transition-state theory on ωB97M-V//r2SCAN+rVV10 predicts that the reaction O-[C3H9Si]* + HfCp2Me2 → O-Hf(C5H5)2Me* + [C3H9Si]Me (HfCp2Me2 = bis(cyclopentadienyl)dimethylhafnium) at a full inhibitor layer of (dimethylamino)trimethylsilane (bound by SiMe3(NMe2) + H* → SiC3H9* + C2H7N; 2.8 per nm²) on a-SiO$_{2}$ with an OH site density of 4.1 sites/nm² (1.45 nm² periodic slab, gas held at 10 Pa) (remark: not checked against measurements; a higher saddle may lie on the way; from a constrained structure, not a true saddle; one patch of a glass that a learned potential made; the slab has a lower form; with estimated vibrations) has a log10 of the net rate per site in s⁻¹, ignoring competing reactions (150 °C) of -29.5, a log10 of the net rate per site in s⁻¹, ignoring competing reactions (250 °C) of -24.3 and a log10 of the net rate per site in s⁻¹, ignoring competing reactions (350 °C) of -20.6.
transition-state theory on ωB97M-V//r2SCAN+rVV10 gives the reaction [C2H5O]* + HfCp(NMe2)3 → NMe2* + [C2H5O]Hf(C5H5)(NMe2)2 (HfCp(NMe2)3 = (cyclopentadienyl)tris(dimethylamido)hafnium) at a full inhibitor layer of ethanol (bound by EtOH + OH* → C2H5O* + H2O; 5.9 per nm²), less one molecule per cell, on a-HfO$_{2}$ with an OH site density of 6.7 sites/nm² (1.19 nm² periodic slab, gas held at 10 Pa) (remark: not checked against measurements; a higher saddle may lie on the way; from a constrained structure, not a true saddle; in the adsorbed product the ligand only bridges to the surface; one patch of a glass that a learned potential made; other bonds change too; the constraint may raise the top; the separated products may be too high; with estimated vibrations) a log10 of the net rate per site in s⁻¹, ignoring competing reactions (150 °C) of -27.4, a log10 of the net rate per site in s⁻¹, ignoring competing reactions (250 °C) of -23.5 and a log10 of the net rate per site in s⁻¹, ignoring competing reactions (350 °C) of -20.9.